- wurtzite GaN (space group P63mc), Pb on Ga's site, charge +1, no free-carrier scattering, averaged over directions: HSE06 (partly with r2SCAN force constants) + T-matrix and Boltzmann transport (remark: the same calculation in r2SCAN missed its lab check on dopants that give free carriers; the defect's scattering is probably a little low; from a small supercell, whose images affect the defect strongly) defect concentration giving ΔκL/κL,0 = −10% at 300 K 3.3e+18 per cm³, defect concentration giving ΔκL/κL,0 = −50% at 300 K 6.4e+19 per cm³
- OH-terminated β-Ga2O3(010) with 5.8 terminal OH/nm² plus 5.8 bridging OH/nm², reaction O-H* + AlMe2(OiPr) → O-AlMe(OiPr)* + CH4 (first ligand exchange), in-plane supercell area 1.37 nm²: HSE06-D3(BJ)//r2SCAN+rVV10 (remark: not checked against measurements) adsorption energy before reaction, E(adsorbed) − E(separated) -2.16 eV, E(separated products) − E(separated reactants) -3.61 eV, reaction energy from separated reactants to separated products, best site found -3.80 eV, product-complex energy relative to the separated reactants (products adsorbed, not yet desorbed) -3.73 eV, ΔE_des of the gaseous product 0.12 eV
- wurtzite GaN co-doped with Zn (16.7% of cation sites) and Si (16.7% of cation sites), (0001) film, 0% biaxial strain, one Ga32Zn8Si8N48 SQS: r2SCAN+rVV10 (remark: not checked against measurements) a lattice parameter 3.148 Å, c-axis lattice parameter 5.128 Å
- WOBr2 adsorbed on W(110): r2SCAN+rVV10//rev-vdW-DF2 (remark: the same calculation in rev-vdW-DF2 missed its lab check; some starts fell apart, so it may be short-lived) E_ads (negative if bound) -5.64 eV, formation energy ΔEf with respect to solid tungsten and gaseous HBr, H2O and H2 -4.23 eV
- tetragonal (P42/nmc) Hf0.5Zr0.5O2 with Er on 6.25% of the cation sites and compensating vacancies on 1.56% of the O sites, clamped to the polar phase's (001) plane at -2% biaxial strain, in its own lowest orientation, one quasi-random Hf15Zr15Er2O63 cell: LDA (remark: the same calculation in r2SCAN+rVV10 missed its lab check) mean strain-clamped static permittivity, electronic plus ionic 33.7, static ε^S33 in the film frame, with the fourfold axis in the film plane 39.6, smallest principal static relative permittivity, strain-clamped 22.4, ε2^S (static, ε1^S ≤ ε2^S ≤ ε3^S, principal values) 37.9, largest principal static εr at constant strain 40.9
- the reaction CHNH* → CNH* + H* on Rh(111): optB88-vdW//rev-vdW-DF2 (remark: not checked against measurements) reaction energy relative to isolated adsorbed species, without coadsorbate interactions 0.02 eV
- gas-phase reaction Si(CH3)3(NHSi(CH3)3) + Si(OH)(OSiH3)3 → Si(CH3)3(OSi(OSiH3)3) + Si(CH3)3(NH2), second reactant: a molecular model of a lone silanol; surface modeled: silica: ωB97X-D3(BJ) distance between the Si and N atoms of the reacting bond in the first reactant 1.73 Å, MBO(Si–N) for the reacting bond in the first reactant 1.08, Si Hirshfeld charge (reaction site, first reactant) 0.42 e, reacting H-O bond distance in reactant 2 0.96 Å, Mayer's bond order for the reacting hydrogen-oxygen bond in the second-listed reactant 0.93
- cubic BAs (space group F-43m), Cu on B's site: r2SCAN QTAIM charge of the Cu atom with the defect in the 0 charge state 0.07 e, QTAIM charge of the Cu atom with the defect in the -2 charge state 0.00 e
- Si2N2O on (001) silicon, Si dangling bond (backed by three Si, a centre of the Pb family) near the interface, 0.8 Å into the Si from interface 1, total charge 0, reaction: Si• + HF → Si-F + H: LC-ωPBE (remark: one path at one site in one model; the released atom ends up bonded, not free; an end point may not be fully relaxed; the path dips below its start; not checked against measurements) IS energy referenced to the separated reactants, neutral dangling bond and gas-phase HF 0.41 eV
- a 4-layer stack of WS2 in AbA CaC AbA BcB stacking, sites lettered from the bottom, anions in capitals: optB86b-vdW (remark: not checked against measurements) in-plane lattice parameter a constrained to the monolayer value 3.168 Å, interlayer binding energy per unit area per interface 25.05 meV/Å^2, electrostatic potential jump from the vacuum below to the vacuum above -57.8 mV, out-of-plane 2D polarisation (positive upwards) -0.512 pC/m
- gas-phase reaction BCl2 → BCl + Cl: a collision-limit estimate on r2SCAN-D4//PBE0-D3(BJ) (remark: not checked against measurements) log10 of the upper limit to the high-pressure-limit rate constant (s⁻¹) at 200 °C -26.4, log10 of the upper limit to the high-pressure-limit rate constant (s⁻¹) at 300 °C -19.1, log10 of the upper limit to the high-pressure-limit rate constant (s⁻¹) at 400 °C -14.0
- an isolated pair of neutral Li and W atoms, lowest electronic state found, relative to the separate atoms: scalar-relativistic PBE0 (remark: not checked against measurements; lacks spin-orbit coupling, which matters here) pair potential V(r) at r = 1.3 Å 8.645 eV, pair potential V(r) at r = 1.4 Å 6.257 eV, pair potential V(r) at r = 1.5 Å 4.770 eV, pair potential V(r) at r = 1.6 Å 3.199 eV, pair potential V(r) at r = 1.8 Å 1.063 eV, pair potential V(r) at r = 2 Å -0.161 eV
- Ru in place of one Pt atom in the top plane of the Pt(111) surface: rev-vdW-DF2 (remark: this method missed its lab check on pure metals) ΔE_sub (Ru from Ru(s), Pt to Pt(s)) 0.68 eV, segregation energy E_seg with respect to the same type of site at a depth of 4.6 Å (negative if this site is favoured) 0.67 eV
- polar orthorhombic (Pca21) Hf0.25Zr0.75O2 with Ce on 3.12% of the cation sites, stress-free, one quasi-random Zr24Hf7CeO64 cell, single domain, axis 1 the long one and 3 along the polarization as counted from fluorite: HSE06 (remark: not checked against measurements) piezoelectric charge coefficient (d33) -1.8 pm/V, piezoelectric charge coefficient (d31) -4.2 pm/V, piezoelectric charge coefficient (d32) -2.3 pm/V, piezoelectric charge coefficient (d15) -3.7 pm/V, piezoelectric charge coefficient (d24) 6.8 pm/V, clamped-film piezoelectric coefficient d33,f along c -3.61 pm/V
- bare ruthenium(0001), reaction [C5H7O2]* + Ru(PhEt)(Et-chd) → [C5H7O2]Ru(PhEt)* + Et-chd (Ru(PhEt)(Et-chd) = (1-ethyl-1,4-cyclohexadiene)(ethylbenzene)ruthenium) at a full inhibitor layer of acetylacetone (enol) (bound by Hacac → C5H7O2* + ½ H2; 2.5 per nm²), in-plane cell area 1.57 nm²: r2SCAN+rVV10 (remark: not checked against measurements) E(separated products) − E(separated reactants) 1.09 eV
- the gas-phase dissociation Ge(OAc)2 → Ge(OAc) + OAc: ωB97M-V//ωB97X-D3(BJ) (remark: not checked against measurements) bond dissociation energy at 0 K 4.25 eV
- the gas-phase dissociative ionization e⁻ + Sn(OH)(dmap) → Sn(OH)⁺ + dmap + 2 e⁻, dmap: 1-dimethylamino-2-propoxo: B2GP-PLYP-D3(BJ)//ωB97X-D3(BJ) (remark: not checked against measurements) thermodynamic threshold (T = 0 K) 11.04 eV
- amorphous In-Ga oxide (In:Ga = 3:1), O atom (bonded to 2 In and 2 Ga; 3.31 Å from the defect) at interstitial H (charge -1; as H on metal; nearest metals In at 1.8 Å, In at 2.0 Å, Ga at 3.3 Å, Ga at 3.4 Å and Ga at 3.5 Å): r2SCAN (remark: not checked against measurements; a learned potential made the glass; usually not the lowest form at this charge; includes a lasting rearrangement of the glass; without the cell's charged background, about 0.2 eV higher per unit of positive charge; with the core hole its sign may differ) initial-state oxygen 1s core-electron binding energy minus its mean value in the film without defects 0.06 eV, change in the atom's initial-state O 1s binding energy on introducing the defect -0.16 eV
- bare CoSi2(111), ending in a Si-Co-Si trilayer, Ga atom (in C4H10Ga; bonded to 2 C, and to Co and Si of the surface) of reacted GaEt3 (split into C4H10Ga (on Co and Si) and C2H5 (on Si)), coverage 0.91 per nm²: RPBE ΔSCF on r2SCAN+rVV10 geometries (remark: not checked against measurements; other products may be lower) core-level Ga 2p3/2 binding-energy shift (relative to Ga bonded to 3 C in gaseous GaEt3, after adding the adsorbate-free surface's work function) -1.69 eV
- zinc-blende SiGe, cadmium dopant on a silicon site, ordered alloy, ground-state structure in each charge state: HSE06 (remark: not checked against measurements) hydrostatic strain-induced shift in formation energy for charge state q = -2 at ΔV/V = -1.5%, with EF at the valence band maximum 97 meV, hydrostatic strain-induced shift in formation energy for charge state q = -2 at ΔV/V = +1.5%, with EF at the valence band maximum -97 meV, change in defect formation energy at -2% biaxial strain in the (001) plane, most favorable orientation, charge state -2, Fermi level at the VBM -44 meV, change in defect formation energy at +2% biaxial strain in the (001) plane, most favorable orientation, charge state -2, Fermi level at the VBM -526 meV, ΔE_form (-1% strain, uniaxial stress ∥ [110], q = -2, EF at VBM, most stable orientation) -104 meV, ΔE_form (+1% strain, uniaxial stress ∥ [110], q = -2, EF at VBM, most stable orientation) -125 meV
- clean (111) surface of iridium, Zr atom (bonded to 4 N, and to 2 Ir of the surface) of intact adsorbed Zr(NMe2)4, 0.98 nm⁻² coverage: PBEsol ΔSCF on r2SCAN+rVV10 geometries (remark: not checked against measurements; less sure for a transition metal in a compound) core-level Zr 3d5/2 binding-energy shift (relative to Zr bonded to 4 N in gaseous Zr(NMe2)4, after adding the adsorbate-free surface's work function) 0.54 eV
- Sc-doped monoclinic Hf0.5Zr0.5O2 (P21/c) with Sc on 12.5% of cation sites and charge-compensating vacancies on 3.12% of O sites, 0 GPa, Hf14Zr14Sc4O62 quasirandom supercell, single configuration: r2SCAN+rVV10 density 7.416 g cm⁻³, effective IR-active phonon frequency 349 cm⁻¹
- gaseous Cu(hfac), name: (hexafluoroacetylacetonato)copper: ωB97M-V without VV10//ωB97X-D3(BJ) (remark: not checked against measurements) static isotropic electronic polarizability α_iso 14.0 Å3
- Cu substituting for Co at the coincidence interface of Si-terminated CoSi2(111) with Ti(0001), replacing one Co atom 1.6 Å from the interface, one solute per 0.86 nm², 7:12 commensurate surface cells, twist angle 10.9°, in-plane strains of -2.2% and -2.2% in Ti: r2SCAN (remark: not checked against measurements; an idealized interface, with no sites tried inside the Ti; the partner has distorted; the host has moments that may be an artifact; the interface was relaxed in a higher electronic state) impurity segregation energy with respect to a substitutional lattice site in bulk CoSi2 (negative if bound) 0.03 eV
- substitutional fluorine impurity (F_O) in amorphous In-Ga-Zn-O of composition In:Ga:Zn = 1:3:2, O site, d(Ga–O) = 1.82, 1.88 Å and d(Zn–O) = 1.94 Å in the defect-free cell: r2SCAN (remark: a learned potential made the glass; not checked against measurements; one site in one model; in a larger cell the conduction band may take its electrons; the ion has left its site, so it's more like an interstitial near a neutral vacancy) (+/-) charge transition level below the CBM -0.42 eV
- V_O near the a-SiO2/a-InGaZnO4 interface, 1.3 Å into the amorphous InGaZnO4 from interface 1, total charge +1, reaction: H in the O vacancy → the vacancy + H on a nearby anion: HSE06 (remark: one path at one site in one model; the products have a lower arrangement; not checked against measurements) reverse activation energy 0.60 eV, total-energy change from initial to final state 0.91 eV
- nonpolar orthorhombic Pbcn HfO2 co-doped with 6.25 cat.% Al and 3.12 cat.% Ti and charge-compensated by vacancies on 1.56% of the oxygen sites, 0 GPa, Hf29Al2TiO63 quasirandom supercell, single configuration: PBEsol (remark: not checked against measurements) minimum pseudocubic lattice parameter 4.886 Å, middle pseudocubic lattice parameter 5.157 Å, longest pseudocubic lattice constant 5.651 Å
- clean amorphous InGaZnO4, F atom (bonded to Ga of the surface; F-surface Ga 1.86 Å) of reacted NF3 (split into NO (with O from the slab, on O), F (on In and Zn) and 2 × F (on Ga)), 0.86 nm⁻² coverage: PBEsol ΔSCF on r2SCAN+rVV10 geometries (remark: its lab check passed, but had no case like this; one small patch, and a learned potential made the glass; other products may be lower) F 1s core ionization energy (relative to the vacuum level of the surface with no adsorbate, calibrated using one experimental peak) 690.08 eV
- low quartz (SiO2), iridium dopant on a silicon site, charge +1, atom: O with 1 Si at 1.69 Å and 1 Ir at 1.81 Å, 1.8 Å from the defect: r2SCAN ΔSCF (remark: such values missed their lab check) O 1s core-level shift relative to the perfect crystal 1.41 eV, initial-state O 1s binding-energy shift with respect to the pristine crystal 3.16 eV, core-hole screening component of the oxygen 1s XPS chemical shift vs. the defect-free crystal -1.75 eV
- the gas-phase ligand exchange AlCl3 + SiH(CH3)3 → AlHCl2 + SiCl(CH3)3: CCSD(T)//ωB97X-D3(BJ) (remark: not checked against measurements) enthalpy change from reactants to products at 298 K 34.1 kJ/mol
- gaseous Hf(tBu)Cl3, name: (tert-butyl)trichlorohafnium: ωB97M-V//ωB97X-D3(BJ) Hf 5d AO contribution to the excess-electron MO (optimized anion) 66 %, Hf 6s AO contribution to the excess-electron MO (optimized anion) 17 %, Cl 3p AO contribution to the excess-electron MO (optimized anion) 7 %, excess-electron orbital weight outside the occupied free-atom shells (relaxed anion) 8 %, rms radius of the anion orbital holding the extra electron after geometry relaxation 1.8 Å
- 4H-SiC, complex of a chlorine dopant on a carbon site and a missing carbon atom, both defect sites at hexagonal (h) C positions, net magnetization 0 μB in charge state +1 and 1 μB in charge state 0: HISS (remark: such values missed their lab check) photoluminescence linewidth at 0 K for recombination of a valence-band hole with the defect in charge state 0 0.50 eV